crystal & space group & functional & total moment (4f moments not included) [μB per formula unit] \\
\hline
monoclinic C2CoSm & Cc & r²SCAN & 0.00 \\